Calculated properties

SCAN+rVV10 gives a monoclinic In2GaP2Sb(010) slab (space group Cm) (film 6.3 angstroms in thickness) (remark: doubtful: it includes the strain energy of another functional's geometry) an E_surf of 0.71 J/m^2.